Computed values

Q: What does r2SCAN give for an H atom (of a hydroxyl; nearest O at 0.974 and 2.07 Å; its O has Ga at 1.96 Å (which has 4 O), Zn at 2.03 Å (4 O), Zn at 2.32 Å (4 O)) at an O vacancy holding two H (charge +2; as one H on metal and a hydroxyl; the missing O was bonded to 1 Ga and 3 Zn; nearest metals Zn at 1.8 Å, Zn at 1.9 Å, Zn at 2.7 Å, Ga at 3.1 Å and In at 3.4 Å) in a-InGaZnO4 (remark: such values missed their lab check, which had only other elements; a learned potential made the glass)?
A: The ²H C_Q is 0.272 MHz and the electric-field-gradient (EFG) asymmetry η is 0.04.